[r2SCAN+rVV10] amorphous HfO2 with 6.7 OH per nm², reaction [C5H9O2]* + Hf(NMe2)4 → NMe2* + [C5H9O2]Hf(NMe2)3* (Hf(NMe2)4 = tetrakis(dimethylamido)hafnium) at a full inhibitor layer of pivalic acid (bound by tBuCOOH + OH* → C5H9O2* + H2O; 3.3 per nm²), 1.19 nm² cell (remark: an unconfirmed saddle; one patch of a glass that a learned potential made): shorter of the two Hf-O distances involved in the reaction at the transition state = 2.13 Å, max of the two reacting Hf-O distances at the TS = 3.64 Å, shorter of the two N-Hf distances involved in the reaction at the transition state = 2.24 Å, max of the two reacting N-Hf distances at the TS = 2.87 Å
[PBE0-D3(BJ)//ωB97X-D3(BJ)] gas-phase NbO₂F fragmenting into NbOF and atomic oxygen (remark: not checked against measurements): bond dissociation energy at 0 K = 6.58 eV
[BEEF-vdW on rescaled rev-vdW-DF2 geometries] inward diffusion of P at the Ni-terminated δ-Ni2Si(100) surface, axes b < a < c, 1.9 P atoms/nm², from its most stable site on the surface to that up to 2.15 Å deep (remark: not checked against measurements; the saddle leads to a state with a displaced host atom): ZPE-uncorrected overall barrier = 1.54 eV
[DFT (PBEsol)] titanium trialuminide (space group I4/mmm, no. 139), antisite disorder, D0₂₂ long-range order S = 0.75, where S = 1 is the ordered compound and S = 0 the random solid solution: density = 3.38 g cm⁻³, (V − V_perfect)/V_perfect at equal number of lattice sites (uncertainty ≥ 0.5 pp) = 1.4 %
[RPBE on r2SCAN geometries] hafnium nitride (space group Fm-3m, no. 225), platinum diffusion by exchange with a vacancy, occupying the N lattice site, associated with a missing N atom (remark: not checked against measurements; activation energies built on it missed their lab check): Em (3D) = 3.11 eV, highest transition-state energy among the impurity hops, referenced to the ground-state impurity–vacancy complex = 3.11 eV
[PBE0-D3(BJ)//ωB97X-D3(BJ)] gas-phase reaction HfCpCl3 + SiF(OH)(OSiH3)2 → Hf(OSiF(OSiH3)2)Cl3 + CpH, second reactant: a molecular model of a silanol beside a fluoride; surface modeled: silica (remark: not checked against measurements; another of the model's groups binds in the highest saddle, which may lie too low): enthalpy of activation at 298 K (singlet pathway, from separated reactants) = 45.6 kJ mol⁻¹
[scalar-relativistic r2SCAN] an isolated pair of neutral Sc and I atoms, lowest electronic state found, the interaction energy over the bare nuclei's repulsion (remark: not checked against measurements): screening function φ(0.25 Å) = 0.176, screening function φ(0.3 Å) = 0.137, screening function φ(0.35 Å) = 0.108, screening function φ(0.4 Å) = 0.0866, screening function φ(0.45 Å) = 0.0709, screening function φ(0.5 Å) = 0.0588
[ωB97M-V//ωB97X-D3(BJ)] the gas-phase dissociative electron attachment e⁻ + CH3OO → O2⁻ + CH3, parent molecule: methylperoxyl radical (remark: not checked against measurements): thermochemical threshold at 0 K = 0.96 eV